First-principles data

r²SCAN+SOC predicts that Au substituting for Hg (4-fold site) in Cs$_{5}$Hg$_{19}$ (space group I4/m) (1 in 19) (remark: doubtful: it includes the strain energy of another functional's geometry) has a substitutional energy of 0.0 eV.
rev-vdW-DF2 predicts that ordered Bi$_{2}$S$_{0.5}$Te$_{2.5}$ (space group Cm) has a ΔH$_{f}$ of -0.2 eV per atom.
hybrid DFT (HSE06) gives As substituting for Se (4-fold site) in La2Se3 (space group P21/m) (1 in 24) a cell parameter a of 8.340 Å, a b-axis lattice constant of 4.276 Å, a lattice constant c of 8.545 Å, a mean distance between the dopant and its 4 nearest neighbours of 2.999 Å and a relative change in volume per atom of 0.038 %.
r²SCAN+D3(BJ) gives the (11-20) surface of Hf4C2SiGe (space group P-6m2) (6.5 Å film) (remark: doubtful: this method may have relaxed the cell to another structure than the given one) a surface energy per unit area of 2.5 J m⁻².
HISS gives Pt$_{2}$Te (space group P6$_{3}$/mmc) a calculated energy band gap of 0.0 eV.
GAM predicts that the (100) surface of ordered AgGaS$_{0.5}$Se$_{1.5}$ (space group C2) (10.9 Å film) has a calculated lowest direct bandgap of 1.461 eV.
DFT (r2SCAN) predicts that Sc$_{4}$Al$_{3}$N$_{7}$ (space group Cm) has a cell parameter a of 10.13 Å, a b-axis lattice constant of 3.057 Å and a lattice constant c of 9.201 Å.
DFT (r2SCAN) predicts that Ga$_{2}$Al$_{2}$N$_{3}$P (space group R3m) has an average volume per atom of 13 A^3/atom.
hybrid DFT (HSE06) predicts that a neutral Sn antisite on the Nb site (site 1 of 2) in Nb$_{4}$ZnSnC$_{2}$ (space group P-6m2) (32-atom cell) has a density of electronic states g(E) within roughly 0.4 eV on either side of the Fermi level of 0.408 states/eV per atom.
DFT (PBEsol) predicts that the (11-20) surface of ordered Hg$_{0.5}$Zn$_{0.5}$O (space group R-3m) (8.0 Å film) has a calculated lowest direct bandgap of 1.081 eV.
DD-RSH-CAM gives a neutral vacant Te site (8-fold site) in SrTe$_{2}$ (space group Pnma) (24-atom cell) (remark: doubtful: the cells may differ in a second way, such as a distortion that only some of them made, so their differences needn't come from the stated change) a calculated largest eigenvalue gap in the neighborhood of the Fermi level of 1.274 eV and a calculated highest occupied to lowest unoccupied eigenvalue gap of 1.274 eV.
DFT (r2SCAN) gives Mg substituting for Hf in SrHfO3 (space group Pnma) (1 in 8) a total magnetic moment per cell of 2 μ_B and a highest spin moment of any atom of 0.320 μ_B.